Formula & Space group & Method & Result \\
\hline
Ba8IrIn2 & C2/m & DFT (r2SCAN) & density of states at the Fermi energy including spin-orbit interaction 0.76 per eV per atom \\
MgGeP2 & P-4m2 & DFT (r2SCAN) & zz component of the Mg electric-field-gradient tensor in its principal axis system -1.31 ×10²¹ V/m²; asymmetry parameter of the electric field gradient at Mg 0.00; unsigned quadrupole coupling constant (QCC) of Mg 6.31 MHz; highest Mg NQR frequency 1.89 MHz; zz component of the Ge electric-field-gradient tensor in its principal axis system 0.75 ×10²¹ V/m²; asymmetry parameter of the electric field gradient at Ge 0.00 \\
Ga$_2$CuCa$_8$ & #12 & DFT (r2SCAN) & electronic density of states at the Fermi level N(E$_F$) 0.63 per eV per atom \\
Ga$_3$Zn$_2$Ba$_3$ & #12 & DFT (r2SCAN) & ρ × λ (worst axis) 54.5 ×10⁻¹⁶ Ω m² \\
Pt$_3$Mg$_2$Ge & #166 & DFT (r2SCAN) & bulk elastic modulus 158 GPa \\
C10H16Cl3N5Os & C2/c & r2SCAN+rVV10 & H 1s orbital occupancy per atom 0.6; band center ε_1s − E$_{VBM}$ of occupied H states -5.38 eV; Cl 3p orbital occupancy per atom 5.5; band center ε_3p − E$_{VBM}$ of occupied Cl states -2.08 eV \\
Ti$_5$Si$_2$Te$_2$ & #64 & DFT (r2SCAN) & ρ × λ (worst axis) 69.7 ×10⁻¹⁶ Ω m² \\
Li3Nb4O12 & P1 & r2SCAN shifted to the HSE06 gap & long-wavelength refractive index 2.22; high-frequency dielectric constant 4.92; index of refraction n for 589 nm light 2.43; birefringence in the long-wavelength limit 0.119; birefringence at 589 nm 0.224; threshold energy for direct absorption of 1 per micrometer 2.15 eV \\
CaY2Rh2 & P4/mbm & DFT (r2SCAN) & width of the hyperbolic frequency range 0.00 eV; average interband ε₂ between 800 and 2500 nm 38 \\
ZnRu$_2$La$_3$ & #123 & DFT (r2SCAN) & interband contribution to ε$_2$ at 0.5 eV 32; interband contribution to ε$_2$ at 0.75 eV 32; interband contribution to ε$_2$ at 1 eV 39; interband contribution to ε$_2$ at 1.25 eV 33; interband contribution to ε$_2$ at 1.5 eV 27; interband contribution to ε$_2$ at 2 eV 24 \\
ScTa2C2 & C2/c & DFT (r2SCAN) & electronic density of states at the Fermi level N(E$_F$) 0.37 per eV per atom \\
RhCo$_4$Fe$_3$ & #123 & DFT (r2SCAN) & interband contribution to ε$_2$ at 3 eV 21; interband contribution to ε$_2$ at 5 eV 5.5 \\
vacancy-ordered double perovskite SnCs$_2$Cl$_6$ & - & r2SCAN+rVV10 & ΔH$_f$ -1.9 eV atom⁻¹ \\
AlBiSr$_2$O$_6$ & #225 & DFT (r2SCAN) & O 2p orbital occupancy per atom 5.2; band center ε_2p − E$_{VBM}$ of occupied O states -2.10 eV \\
SnRh$_2$Te & #14 & DFT (r2SCAN) & PDOS(E$_F$) of rhodium 4d orbitals per eV per atom of Rh 0.53; PDOS(E$_F$) of tin 5s orbitals per eV per atom of Sn 0.052; PDOS(E$_F$) of tin 5p orbitals per eV per atom of Sn 0.17; PDOS(E$_F$) of tellurium 5s orbitals per eV per atom of Te 0.061; PDOS(E$_F$) of tellurium 5p orbitals per eV per atom of Te 0.28 \\
BaPdAuGaSn & P4/nmm & DFT (r2SCAN) & PDOS(E$_F$) of tin 5p orbitals per eV per atom of Sn 0.70 \\
IrRh$_2$Mg & #44 & DFT (r2SCAN) & mean Bader effective charge Q$_B$ of Mg 1.61 e; mean Bader effective charge Q$_B$ of Rh -0.41 e; mean Bader effective charge Q$_B$ of Ir -0.80 e \\
Li4Cu3Cr3Sb2O16 & Cm & r2SCAN+U & magnitude of m$_s$(Cu) with SOC 0.91 Bohr magnetons; magnitude of m$_s$(Cr) with SOC 2.25 Bohr magnetons; total m$_s$ (with SOC) 3.00 μB per formula unit \\
Sc3CrC4 & Immm & DFT (r2SCAN) & Sc 3d orbital occupancy per atom 1.8; scandium 3d band centre (filled states only, Fermi level at zero) -3.00 eV; Cr 3d orbital occupancy per atom 4.9; chromium 3d band centre (filled states only, Fermi level at zero) -2.50 eV; C 2p orbital occupancy per atom 3.4; carbon 2p band centre (filled states only, Fermi level at zero) -4.35 eV \\
AgPt$_4$La$_2$Ge$_3$ & #115 & DFT (r2SCAN) & interband contribution to ε$_2$ at 3 eV 10; interband contribution to ε$_2$ at 5 eV 8.0 \\
Zn$_4$IrSc & #216 & DFT (r2SCAN) & effective mass of electrons 1.30 m_e \\
Al$_5$AgPtCa & #44 & DFT (r2SCAN) & interband contribution to ε$_2$ at 0.5 eV 32; interband contribution to ε$_2$ at 0.75 eV 30; interband contribution to ε$_2$ at 1 eV 34; interband contribution to ε$_2$ at 1.25 eV 29; interband contribution to ε$_2$ at 1.5 eV 24; interband contribution to ε$_2$ at 2 eV 23 \\
Al$_3$RhCo$_2$ & #123 & DFT (r2SCAN) & site-averaged Co spin moment (incl. induced contributions) 0.41 Bohr magnetons \\
Mg3Ge2O5(OH)4 & P31m & hybrid DFT (HSE06) & theoretical min. direct gap 4.82 eV; theoretical SOC-corrected band gap 4.81 eV \\